Within r²SCAN, a film of Mo3Co on SiO2 (remark: a learned potential made the glass) is found to have an effective workfunction Φ_eff of 4.137 eV and a work function Φ of the detached electrode of 4.034 eV.
Within r²SCAN, a film of crystalline HfN on HfSiO4, with 2 interfacial O atoms per nm² (remark: a learned potential made the glass; this method failed its lab check) is found to have an effective workfunction Φ_eff of 4.252 eV.
Within r²SCAN, Os3Bi on amorphous ZrO2 (remark: a learned potential made the glass; this method failed a lab check: effective work function on HfO₂) is found to have an effective workfunction Φ_eff of 4.250 eV.
Within r²SCAN, a film of crystalline TiVC2 on ZrO2, with 7 interfacial O atoms per nm² (remark: a learned potential made the glass; this method failed its lab check) is found to have an effective workfunction Φ_eff of 3.823 eV.
a film of largely disordered Mg on Al2O3, with 4.5 interfacial O atoms per nm² was studied in r²SCAN (remark: a learned potential made the glass; this method failed its lab check), where its effective workfunction Φ_eff equals 2.942 eV.
Pt3Cu on amorphous Al2O3 was studied in r²SCAN (remark: a learned potential made the glass; this method failed a lab check: effective work function on HfO₂), where its effective workfunction Φ_eff equals 5.231 eV.
Within r²SCAN, a film of crystalline CuRh on HfO2, with 7 interfacial O atoms per nm² (remark: a learned potential made the glass; this method failed its lab check) is found to have an effective workfunction Φ_eff of 6.001 eV.
a film of Al3Mo on HfO2 was studied in r²SCAN (remark: a learned potential made the glass; this method failed a lab check: effective work function on HfO₂), where its effective workfunction Φ_eff equals 3.454 eV.
a film of crystalline W3MoN4 on Al2O3, with 4.5 interfacial O atoms per nm² was studied in r²SCAN (remark: a learned potential made the glass; this method failed its lab check), where its effective workfunction Φ_eff equals 5.052 eV.
a film of crystalline IrW on Al2O3, with 4.5 interfacial O atoms per nm² was studied in r²SCAN (remark: a learned potential made the glass; this method failed its lab check), where its effective workfunction Φ_eff equals 5.207 eV.
Within r²SCAN, a film of largely disordered Mg on HfSiO4, with 7 interfacial O atoms per nm² (remark: a learned potential made the glass; this method failed its lab check) is found to have an effective workfunction Φ_eff of 3.836 eV.
Within r²SCAN, a film of largely disordered AlSc on ZrO2, with 7 interfacial O atoms per nm² (remark: a learned potential made the glass; this method failed its lab check) is found to have an effective workfunction Φ_eff of 3.365 eV.
Within r²SCAN, a film of largely disordered PdSc on Al2O3, with 4.5 interfacial O atoms per nm² (remark: a learned potential made the glass; this method failed its lab check) is found to have an effective workfunction Φ_eff of 3.381 eV.
Within r²SCAN, a film of CoY on SiO2 (remark: a learned potential made the glass) is found to have an effective workfunction Φ_eff of 3.057 eV and a work function Φ of the detached electrode of 2.857 eV.
Within r²SCAN, a film of largely disordered Be3W on ZrO2 (remark: a learned potential made the glass; this method failed its lab check) is found to have an effective workfunction Φ_eff of 3.901 eV.
a film of crystalline IrTc on Al2O3 was studied in r²SCAN (remark: a learned potential made the glass; this method failed its lab check), where its effective workfunction Φ_eff equals 5.158 eV.
a film of crystalline PtTa on ZrO2, with 7 interfacial O atoms per nm² was studied in r²SCAN (remark: a learned potential made the glass; this method failed its lab check), where its effective workfunction Φ_eff equals 4.355 eV.
a film of crystalline ZrC on HfO2, with 2 interfacial O atoms per nm² was studied in r²SCAN (remark: a learned potential made the glass; this method failed its lab check), where its effective workfunction Φ_eff equals 3.456 eV.
Within r²SCAN, crystalline Zr3Mg on amorphous HfSiO4 with 7 O/nm² between them (remark: a learned potential made the glass; this method failed its lab check) is found to have an effective workfunction Φ_eff of 3.817 eV.
Within r²SCAN, crystalline W3Ir on amorphous HfO2 (remark: a learned potential made the glass; this method failed its lab check) is found to have an effective workfunction Φ_eff of 4.231 eV.
a film of crystalline Tc3Nb on HfO2, with 2 interfacial O atoms per nm² was studied in r²SCAN (remark: a learned potential made the glass; this method failed its lab check), where its effective workfunction Φ_eff equals 4.225 eV.
Within r²SCAN, a film of crystalline ZrC on ZrO2 (remark: a learned potential made the glass; this method failed its lab check) is found to have an effective workfunction Φ_eff of 4.650 eV.
Within r²SCAN, a film of crystalline Ti3MoN4 on HfO2, with 7 interfacial O atoms per nm² (remark: a learned potential made the glass; this method failed its lab check) is found to have an effective workfunction Φ_eff of 5.642 eV.
Within r²SCAN, a film of W3Au on Al2O3 (remark: a learned potential made the glass; this method failed a lab check: effective work function on HfO₂) is found to have an effective workfunction Φ_eff of 4.464 eV.
W3Cd on amorphous ZrO2 was studied in r²SCAN (remark: a learned potential made the glass; this method failed a lab check: effective work function on HfO₂), where its effective workfunction Φ_eff equals 3.938 eV.
crystalline Ir3Pd on amorphous ZrO2 was studied in r²SCAN (remark: a learned potential made the glass; this method failed its lab check), where its effective workfunction Φ_eff equals 4.948 eV.
Within r²SCAN, a film of crystalline Zr3Ti on HfO2, with 4.5 interfacial O atoms per nm² (remark: a learned potential made the glass; this method failed its lab check) is found to have an effective workfunction Φ_eff of 3.450 eV.
Within r²SCAN, crystalline NiRe on amorphous ZrO2 with 7 O/nm² between them (remark: a learned potential made the glass; this method failed its lab check) is found to have an effective workfunction Φ_eff of 4.816 eV.
Within r²SCAN, a film of crystalline W3AlN4 on HfO2, with 4.5 interfacial O atoms per nm² (remark: a learned potential made the glass; this method failed its lab check) is found to have an effective workfunction Φ_eff of 4.525 eV.
Within r²SCAN, a film of Cr3Hf on HfO2 (remark: a learned potential made the glass; this method failed a lab check: effective work function on HfO₂) is found to have an effective workfunction Φ_eff of 3.717 eV.
Within r²SCAN, a film of crystalline Al3Mo on ZrO2, with 4.5 interfacial O atoms per nm² (remark: a learned potential made the glass; this method failed its lab check) is found to have an effective workfunction Φ_eff of 3.578 eV.
Within r²SCAN, Cd3Al on amorphous Al2O3 (remark: a learned potential made the glass; this method failed a lab check: effective work function on HfO₂) is found to have an effective workfunction Φ_eff of 3.748 eV.